First-principles data

When an In atom (bonded to 6 O; 3.37 Å from the defect) at interstitial H (charge -1; as H on metal; nearest metals Zn at 1.6 Å, In at 2.0 Å, In at 2.7 Å, Ga at 3.1 Å and In at 3.4 Å) in amorphous In-Ga-Zn oxide (In:Ga:Zn = 3:1:1) is calculated with r²SCAN (remark: not checked against measurements; a learned potential made the glass; usually not the lowest form at this charge; without the cell's charged background, about 0.2 eV higher per unit of positive charge; with the core hole its sign may differ), the initial-state In 1s binding-energy shift (relative to its element's mean in the defect-free film) is -0.05 eV and the initial-state In 1s binding-energy shift (relative to the same atom without the defect) is -0.39 eV.

When an In atom (bonded to 6 O; 3.64 Å from the defect) at an O vacancy holding one H (charge -1; as H on metal; the missing O was bonded to 1 In and 2 Ga; nearest metals Ga at 1.7 Å, Ga at 1.8 Å, In at 2.4 Å, Zn at 2.8 Å and Zn at 3.2 Å) in InGaZnO4 in the amorphous phase is calculated with r²SCAN (remark: not checked against measurements; a learned potential made the glass; metals trap two of the electrons, and in HSE06 such forms are almost never as stable as charge +1; without the cell's charged background, about 0.2 eV higher per unit of positive charge; with the core hole its sign may differ), the initial-state In 1s binding-energy shift (relative to its element's mean in the defect-free film) is -0.39 eV and the initial-state In 1s binding-energy shift (relative to the same atom without the defect) is 0.20 eV.

We ran r²SCAN on an In atom (bonded to 7 O; to 6 O without the defect; 3.65 Å from the defect) at interstitial H (charge -1; as a hydroxyl; nearest metals In at 2.6 Å, In at 2.6 Å, In at 2.8 Å, In at 2.9 Å and In at 3.3 Å) in amorphous In-Ga oxide (In:Ga = 2:1) (remark: not checked against measurements; a learned potential made the glass; metals trap two of the electrons, and in HSE06 such forms are almost never as stable as charge +1; without the cell's charged background, about 0.2 eV higher per unit of positive charge; with the core hole its sign may differ) and found that its initial-state In 1s binding-energy shift (relative to its element's mean in the defect-free film) is -0.34 eV and its initial-state In 1s binding-energy shift (relative to the same atom without the defect) is 0.14 eV.

When an In atom (bonded to 6 O; 2.62 Å from the defect) at an O vacancy (charge +2; the missing O was bonded to 4 In; nearest metals In at 2.1 Å, In at 2.3 Å, In at 2.5 Å, In at 2.6 Å and In at 3.3 Å) in a-InZnO (In:Zn = 2:1) is calculated with r²SCAN (remark: not checked against measurements; a learned potential made the glass; without the cell's charged background, about 0.2 eV higher per unit of positive charge; with the core hole its sign may differ), the initial-state In 1s binding-energy shift (relative to its element's mean in the defect-free film) is -0.38 eV and the initial-state In 1s binding-energy shift (relative to the same atom without the defect) is 0.06 eV.